Simulation summary

formula & symmetry & functional & electron-phonon coupling strength \\
\hline
CoGa₃ & P4₂/mnm, No. 136 & linear response in r2SCAN & 0.43 \\
Tm2Ni2Sn & P4/mbm & linear response in r2SCAN & 0.40 \\
La₅As₄Br & I4/m, No. 87 & linear response in r2SCAN & 0.23 \\
ScBC & Cmcm, No. 63 & linear response in r2SCAN & 0.31 \\